Task: estimate the r2SCAN result for orthorhombic GaLaO₃ (ε_biax = -1.5% in the (001) plane).
Answer: strain energy E_s 4.954 meV per atom and ⟨σ_∥⟩ (tension positive) -4.618 GPa

Task: estimate the LDA result for Ir3Rh (space group Pm-3m) (remark: without LO-TO splitting).
Answer: highest phonon wavenumber at q = 0 (without LO–TO splitting) 219 cm⁻¹

Task: estimate the r²SCAN0 result for tetragonal Sc₂CuLiSe₄ (space group I-42m, #121).
Answer: calculated E_g 3.5 eV

Task: estimate the PET-OMat-S (machine-learned potential) result for rhombohedral CdCN₂ (space group R-3m, #166) (ε_biax = +1.5% in the (11-20) plane).
Answer: isotropic average of the lattice thermal conductivity tensor at 300 K 3.388 W m⁻¹ K⁻¹, κ_lat ⊥ c at 300 K 2.962 W m⁻¹ K⁻¹, κ_L,c(300 K) 4.238 W m⁻¹ K⁻¹ and average lattice thermal conductivity of the isotopically pure crystal at 300 K 3.405 W m⁻¹ K⁻¹

Q: What does HISS give for tetragonal Rh₃Nb₂Mg (space group P4/mmm, #123)?
A: The lowest optical-branch frequency at the BZ center (negative for an imaginary mode) is 85.48 cm⁻¹.

Task: estimate the r2SCAN result for tetragonal Zn₄AuCu₃ (space group P4/mmm, #123) (at the lattice parameters of Pt₃AuZn₄).
Answer: mean nearest-neighbour distance 2.658 Å and avg. NN distance at the Cu site (12 neighbors) 2.708 Å

Q: What does LDA give for cubic Li₃Au (space group Pm-3m, #221)?
A: The average DOS within approximately ±0.2 eV of the Fermi level is 0.332 states/eV per atom.

Task: estimate the WC result for tetragonal Cu₈Ag (space group I4/mmm, #139) (ε_biax = +2.4% in the (001) plane) (remark: doubtful: the k-mesh, or the interpolation on it, may be too coarse).
Answer: average DOS within approximately ±0.2 eV of the Fermi level 0.300 states/eV per atom

Task: estimate the r2SCAN result for tetragonal PtNbSi₂ (space group P4/nmm, #129) (remark: without LO-TO splitting).
Answer: highest phonon wavenumber at q = 0 (without LO–TO splitting) 359 cm⁻¹

Q: What does MACE-MPA-0 (machine-learned potential) give for rhombohedral ZnAg₂Sr (space group R-3m, #166)?
A: The formation energy from the elements is -0.2 eV per atom.

Q: What does PET-MAD-S 1.6+D3(BJ) (machine-learned potential) give for triclinic TlHSe (space group P-1, #2)?
A: The formation energy from the elements is -0.1 eV per atom.

Q: What does r2SCAN give for CaLa2Te3 (space group P-3m1)?
A: The formation energy from the elements is -1.9 eV per atom.

Task: estimate the evGW@r²SCAN result for beta-Co₂P₂O₇.
Answer: calculated E_g 6.4 eV

Experimentally, GaN (zincblende, F-43m) at ambient pressure has a band gap of 3.3 eV (0 K, direct).
Task: estimate the HSEsol result for zinc-blende GaN (space group F-43m) (at 12 GPa).
Answer: calculated E_g 3.5 eV

Task: estimate the AM05 result for hexagonal Cu₂Pt₃Ca (space group P6/mmm, #191).
Answer: cell volume per atom 17 Å³/atom

Q: What does r²SCAN+D4 give for orthorhombic Zn₃MgNa₂Rb₂P₄ (space group Fmm2, #42) (remark: doubtful)?
A: The ε_s is 14.

Q: What does LDA give for tetragonal AlBP₂ (space group P-4m2, #115) (at a pressure of 4 GPa)?
A: The cell volume per atom is 15 Å³/atom.

Task: estimate the r2SCAN result for monoclinic HgAg₂GeSe₃Te (space group Cm, #8) (at a pressure of 4 GPa) (remark: without LO-TO splitting).
Answer: highest phonon wavenumber at q = 0 (without LO–TO splitting) 296 cm⁻¹

Task: estimate the PBEsol+DMFT result for L12 Ni₃Mn (space group Pm-3m, #221) (-2% axial strain in the [001] direction).
Answer: maximum PM-phase persistent d-shell moment 3.424 μB and largest instantaneous d-shell moment m_inst 3.608 μB

Task: estimate the PBEsol result for trigonal NiSrTeO₆ (space group P312, #149) (ε_biax = +2.4% in the (0001) plane).
Answer: lowest optical-branch frequency at the BZ center (negative for an imaginary mode) 121.7 cm⁻¹

Q: What does r2SCAN give for orthorhombic AlY₂Si₂ (space group Immm, #71) (remark: doubtful: two programs disagree under PBEsol)?
A: The avg. NN distance at the Al site (4 neighbors) is 2.625 Å.

Q: What does Stillinger-Weber (force field) give for Cd3HgZn3Se7 (space group R3m)?
A: The lowest optical-branch frequency at the BZ center (negative for an imaginary mode) is 25.36 cm⁻¹.

Q: What does PBEsol give for triclinic ScRbGeBr₃Cl₃ (space group P1, #1)?
A: The Voigt–Reuss–Hill shear modulus is 4.66 GPa, the isotropic Young's modulus in the Voigt–Reuss–Hill (VRH) scheme is 12.62 GPa, the max. Γ phonon freq. (computed cell) is 296.7 cm⁻¹, the mixing energy relative to RbScGeCl₆ and RbScGeBr₆ in the P312 structure is -0.757 meV per atom, the isotropic Poisson ratio (VRH) is 0.352 and the longitudinal wave velocity of the polycrystalline aggregate is 2.579 km s⁻¹.

Task: estimate the r2SCAN result for FeZr2 (space group I4/mcm).
Answer: average DOS within approximately ±0.4 eV of the Fermi level 0.969 states/eV per atom and max. Γ phonon freq. (computed cell) 252.7 cm⁻¹